Computed values

Task: estimate the GGA-PBEsol result for sodium barium sulfide (Na₂BaS₂) [I4/mmm].
Answer: bulk elastic modulus 39 GPa

Q: What does MACE-MPA-0 (machine-learned potential) give for YScAs₂O₈ [I4̄m2]?
A: The bulk elastic modulus is 133 GPa.

Task: estimate the GGA-PBEsol result for calcium phosphide (CaP₂) [P2₁/m].
Answer: bulk elastic modulus 57 GPa

Task: estimate the LDA result for AgCuTlInS4 [I-4].
Answer: bulk elastic modulus 71 GPa

Q: What does PET-OMAD-S (machine-learned potential) give for ZrNbWAl9 [Fmm2]?
A: The bulk elastic modulus is 120 GPa.

Q: What does PET-OMat-S (machine-learned potential) give for YTiPt intermetallic [P4/nmm]?
A: The bulk elastic modulus is 98 GPa.

Q: What does r²SCAN give for In₅N₃As₂ [R3̄m]?
A: The bulk elastic modulus is 112 GPa.

Task: estimate the PET-MAD-S 1.6+D3(BJ) (machine-learned potential) result for SrCa₂NAs [P4/mmm].
Answer: bulk elastic modulus 62 GPa